{"compound": "fluorine-covered rutile SnO2(110) carrying 4.7 terminally bound and 4.7 bridge-bonded F per nm², onto which 6.2 HF per nm² have been adsorbed", "system": "1.29 nm² cell", "method": "r2SCAN+rVV10", "remark": "a rebuilt layer, which a real surface needn't reach; sensitive to the slab's thickness", "shift of the vacuum level from the unmodified surface, relative to the potential deep in the slab [eV]": -1.33}
{"compound": "α-cristobalite SiO2(101) with 4.9 single silanols per nm²", "system": "reaction O-Hf(C5H5)(NMe2)2* + NH3 → O-Hf(C5H5)(NH2)(NMe2)* + HNMe2 (co-reactant's ligand exchange; following O-H* + HfCp(NMe2)3 → O-Hf(C5H5)(NMe2)2* + HNMe2; the grafted Hf is bonded to one O of the surface), 1.63 nm² cell", "method": "transition-state theory on HSE06-D3(BJ)//r2SCAN+rVV10", "remark": "r2SCAN+rVV10 missed its lab check on barriers; a higher saddle may lie on the way; a lower path may exist", "log10 of the rate constant in s⁻¹ from the adsorbed state at 300 °C": 2.4, "log10 of the rate constant in s⁻¹ from the adsorbed state at 400 °C": 3.9}
{"compound": "the reaction CH3N* → CH2N* + H* on N-terminated ε-TaN(10-11)", "method": "rev-vdW-DF2", "d_TS(C-H), breaking bond [angstrom]": 2.45, "magnitude of the imaginary frequency at the transition state in the rigid-slab approximation [cm-1]": 235, "net Bader charge on the adsorbate in the activated complex [e]": -1.31, "ZPE correction to E_a,fwd [eV]": -0.16}
{"compound": "bare W(110)", "system": "reaction C4H7O* + H2 → butanal + H* at a full inhibitor layer of butanal (bound by butanal → C4H7O* + ½ H2; 4.0 per nm²), 1.48 nm² cell, gas at 10 Pa", "method": "transition-state theory on optB88-vdW//r2SCAN+rVV10", "remark": "r2SCAN+rVV10 missed its lab check on layers' densities and losses; a lower path may exist; the loss may only thin the layer; the saddle may be that of another motion", "log10 of the site-normalized net reaction rate in s⁻¹ at 150 °C, with competing channels neglected": -11.1, "log10 of the site-normalized net reaction rate in s⁻¹ at 250 °C, with competing channels neglected": -8.3, "log10 of the site-normalized net reaction rate in s⁻¹ at 350 °C, with competing channels neglected": -6.5, "log10 of the site-normalized net reaction rate in s⁻¹ at 450 °C, with competing channels neglected": -5.1}
{"compound": "CH2CHCH2 overlayer on δ-Ni2Si(100) with Ni termination (Miller indices for b < a < c)", "system": "1.05 nm² cell", "method": "RPBE//rev-vdW-DF2", "remark": "not checked against measurements", "average formation energy per adsorbate at a coverage of 1.0 nm⁻², relative to gas-phase CH4 and H2 [eV]": 2.94, "average formation energy per adsorbate at a coverage of 1.9 nm⁻², relative to gas-phase CH4 and H2 [eV]": 2.99, "average formation energy per adsorbate at a coverage of 2.9 nm⁻², relative to gas-phase CH4 and H2 [eV]": 3.09, "average formation energy per adsorbate at a coverage of 3.8 nm⁻², relative to gas-phase CH4 and H2 [eV]": 3.31, "average formation energy per adsorbate at a coverage of 4.8 nm⁻², relative to gas-phase CH4 and H2 [eV]": 3.71, "average formation energy per adsorbate at a coverage of 5.7 nm⁻², relative to gas-phase CH4 and H2 [eV]": 4.07}
{"compound": "adsorbed WO2Cl2 + adsorbed H → adsorbed WO2Cl + adsorbed HCl on Si-terminated tetragonal WSi2(112)", "method": "r2SCAN+rVV10//rev-vdW-DF2", "remark": "the same calculation in rev-vdW-DF2 missed its lab check", "activation energy E_a (reference: reactants adsorbed separately) [eV]": 1.98}
{"compound": "gaseous RuH(CO)4⁻", "system": "anion of: tetracarbonylhydridoruthenium", "method": "ωB97M-V//ωB97X-D3(BJ)", "spin degeneracy of the electronic ground state": 1}
{"compound": "HZO", "space_group": "P-1", "system": "substitutional Br on the O site (BrO), an ordered alloy, on the 2i site with 1 Hf + 2 Zr + 1 O neighbours at a mean 2.20 Å, in the growth that favours it most, with chemical potentials relative to the elements of -1.94 eV for Br and -5.3 eV for O", "method": "r2SCAN with HSE06 band edges + a polaron self-interaction correction", "remark": "not converged with the cell's size; not checked against measurements", "energy of formation for net charge 0 with the electron chemical potential at the VBM [eV]": 4.10}
{"compound": "InGaZnO4 (amorphous, low density, 5.53 g/cm³)", "system": "O atom (bonded to 1 Ga and 2 Zn; 3.20 Å from the defect) at an O vacancy holding one H (charge -1; as H on metal; the missing O was bonded to 1 Ga and 2 Zn; nearest metals Zn at 1.8 Å, Zn at 2.5 Å, Ga at 2.7 Å, Zn at 3.4 Å and Ga at 3.8 Å)", "method": "LAK on r2SCAN geometries", "remark": "such values missed their lab check; a learned potential made the glass; metals trap two of the electrons, and in HSE06 such forms are almost never as stable as charge +1", "¹⁷O NMR quadrupolar coupling parameter C_Q [MHz]": 4.96}
{"compound": "w-AlN(0001) capacitor (Mo(110) electrodes, shorted, V = 0)", "system": "12 cation planes thick, bcc Mo strained to fit the film, abrupt single-domain model", "method": "LDA on r2SCAN+rVV10 geometries", "remark": "not checked against measurements", "E_⊥ in the film (normal to the film plane, negative if opposing P) [MV/cm]": 2.1}
{"compound": "single Pb atom on free-standing monolayer 1H-WS2 with a single W vacancy", "method": "RPBE on r2SCAN+rVV10 geometries", "remark": "the same calculation in r2SCAN+rVV10 missed its lab check", "adsorption energy at the most stable site, relative to the isolated atom (positive = bound) [eV]": 2.67, "penetration transition-state energy vs. free atom [eV]": -0.84, "relative energy of the deepest site (zero: adatom on pristine sheet) [eV]": -2.23, "transition-state energy for passing through the sheet, relative to an adatom on the pristine sheet [eV]": -0.41}
{"compound": "aluminum", "space_group": "Fm-3m", "system": "(111) cleavage through a layer of substitutional Ca on Al sites, 3.63 Ca per nm² or 1 per 4 primitive cells of the plane, neutral cell, cut between atomic planes 2.30 Å apart", "method": "r²SCAN", "traction at a rigid opening displacement of 2.2 Å [GPa]": 2.31}